Simulation summary

crystal & system & method & remark & screening function φ(1.4 Å) & screening function φ(1.5 Å) & screening function φ(1.6 Å) & screening function φ(1.8 Å) & screening function φ(2 Å) & screening function φ(2.2 Å) \\
\hline
silver–barium neutral-atom pair in isolation & state: lowest found, ratio: interaction energy / unscreened nuclear repulsion energy & scalar-relativistic r2SCAN & not checked against measurements & 0.00178 & 0.00125 & 0.000879 & 0.000417 & 0.000175 & 3.64e-05 \\